Simulation summary

Q: What does GGA-PBE give for ordered MgScAl0.5Ga0.5O4 [Pm] (remark: doubtful: it includes the strain energy of another functional's geometry)?
A: The energy of mixing from MgScGaO4 and MgScAlO4 in the R3m structure is -1.149 meV/atom.